First-principles data

HfZr2TiO8 in No. 121, +0.5% uniaxial strain along [110]
functional: DFT-r2SCAN
remark: doubtful
electron effective mass: 2.94 mₑ

InGaSeTe in No. 160
functional: DFT (LDA)
remark: doubtful: the gap is so narrow that the bands may be inverted
electron effective mass: 0.05 mₑ

PbSi4C5 in I-4
functional: GLLB-SC
electron effective mass: 0.36 mₑ

HfPtSi in No. 216
functional: DFT-r2SCAN
electron effective mass: 1.06 mₑ

Zn2Sc2S5 in No. 164
functional: PBE+D3(BJ)
electron effective mass: 0.39 mₑ

Ba2TiSnO6 in No. 38, -2% uniaxial strain along [001]
functional: DFT-PBE
electron effective mass: 0.39 mₑ

InAl3O6 in Cm, -2.25% biaxial strain in the (100) plane
functional: DFT-PBEsol
electron effective mass: 0.34 mₑ

MgCd3SSe3 in No. 160, +5.4% shear strain between [1-100] and [11-20]
functional: DFT-PBEsol
electron effective mass: 0.10 mₑ